F_i at the 30° Si-core Shockley partial in CSi (No. 216) (Burgers vector 1/6⟨112⟩, line along ⟨110⟩, glide plane (111), core structure: glide set, with its core atoms paired along the line, one defect per 12.3 Å of line) was studied in r²SCAN (remark: this method missed its lab check in Si), where its defect–dislocation interaction energy, attraction counted as positive, Fermi energy 0.49 eV above the valence band edge equals 3.72 eV and its defect–dislocation interaction energy, attraction counted as positive, Fermi energy 1.72 eV above the valence band edge equals 1.71 eV.